{"formula": "ZrCp(NMe2)3 adsorbed on α-cristobalite SiO2(101) with 4.9 single silanols per nm²", "case": "coverage 0.61 per nm², intact", "xc": "r2SCAN+rVV10", "remark": "this method missed its lab check; at best metastable, as a reacted form is lower in r2SCAN+rVV10", "energy of adsorption, negative when adsorption is favorable [eV]": -1.15}